Computed values

| Compound | Case | Functional | Result |
|---|---|---|---|
| [CdCl(OH)(H2O)3]⁰(aq) | distorted trigonal bipyramidal, singlet | ωB97M-V/SMD//B3LYP-D4 with no outer waters | IAO charge on Cd 1.51 e; Cl ligand charge (IAO) -0.81 e; IAO charge on the hydroxide ligand -0.83 e; ⟨q_IAO⟩ of the H₂O ligands 0.04 e; highest IAO charge on any H atom 0.428 e |
| [Cd(NH2OH)(OH)(H2O)4]⁺ in aqueous solution | octahedral, singlet, ligand bound by 1 amine N, protonated at O on N; ligand, in any protonation state: hydroxylamine | ωB97M-V/SMD//B3LYP-D4 with no outer waters | IAO charge on Cd 1.56 e; q_IAO(NH2OH ligand) -0.05 e; ⟨q_IAO⟩ of the H₂O ligands 0.06 e; IAO charge on the hydroxide ligand -0.73 e; highest IAO charge on any H atom 0.429 e |
| [CdCl2(OH)(H2O)2]⁻(aq) | five-coordinate TBP, S = 0 | ωB97M-V/SMD//B3LYP-D4 with no outer waters | IAO charge on Cd 1.47 e; average Cl ligand charge (IAO) -0.84 e; IAO charge on the hydroxide ligand -0.85 e; ⟨q_IAO⟩ of the H₂O ligands 0.03 e; highest IAO charge on any H atom 0.420 e |
| [CdF3(H2O)2]⁻(aq) | distorted trigonal bipyramidal, singlet | ωB97M-V/SMD//B3LYP-D4 with no outer waters | IAO charge on Cd 1.61 e; average F ligand charge (IAO) -0.88 e; ⟨q_IAO⟩ of the H₂O ligands 0.01 e; highest IAO charge on any H atom 0.429 e |